First-principles data

When Ga on Si's site next to Ga on Si's site in diamond cubic Si in Fd-3m (charge -1, spin 1/2, about D3d symmetry, nucleus: Si with 3 Si at 2.34 to 2.36 Å and 1 Ga at 2.38 Å, 2.38 Å from the atom with the most spin, mean of 6 alike) is calculated with DD-PBE0 on HSE06 geometries, the integrated spin magnetization in the atom's Voronoi volume is 0.028 electrons.
When O on C's site next to a vacancy of C in 3C-SiC in F-43m (3C polytype, charge +1, spin 1/2, about Cs symmetry, nucleus: Si with 4 C at 1.88 to 1.89 Å, 3.05 Å from the atom with the most spin, mean of 2 alike) is calculated with r2SCAN on HSE06 geometries, the integrated spin magnetization in the atom's Voronoi volume is 0.014 electrons.
We ran r2SCAN on HSE06 geometries on a hafnium–oxygen divacancy in monoclinic hafnium oxide in P2_1/c (charge -1, spin 1/2, on the O site with 3 Hf at a mean 2.08 Å, about C1 symmetry, nucleus: Hf with 7 O at 2.04 to 2.26 Å, 4.6 Å from the atom with the most spin) (remark: this charge is never the stable one) and found that its integrated spin magnetization in the atom's Voronoi volume is 0.002 electrons.
We ran PBEsol on HSE06 geometries on a Si interstitial in beta-silicon nitride in P6_3/m (charge +3, spin 1/2, about Cs symmetry, nucleus: Si with 3 N at 1.74 to 1.93 Å and 1 Si at 2.46 Å, part of the defect and with the most spin) and found that its integrated spin magnetization in the atom's Voronoi volume is 0.528 electrons.
When C incorporated on the O sublattice adjacent to interstitial Cu in alpha-quartz silica in P3_221 (charge +1, spin 1, about C1 symmetry, nucleus: Si with 3 O at 1.61 to 1.62 Å and 1 C at 1.79 Å, 1.79 Å from the atom with the most spin) is calculated with HSE06 (remark: the ground state is unsure), the integrated spin magnetization in the atom's Voronoi volume is 0.032 electrons, the s-projected spin magnetization within the atom's PAW sphere is -0.005 electrons, the p-orbital spin population in the atom's PAW sphere is -0.002 electrons and the d-projected spin magnetization within the atom's PAW sphere is 0.013 electrons.
We ran r2SCAN on HSE06 geometries on a gallium–nitrogen divacancy in wurtzite gallium nitride in P6_3mc (charge +2, spin 1, about Cs symmetry, nucleus: Ga with 4 N at 1.93 to 1.94 Å, 1.93 Å from the atom with the most spin, mean of 2 alike) and found that its integrated spin magnetization in the atom's Voronoi volume is -0.002 electrons.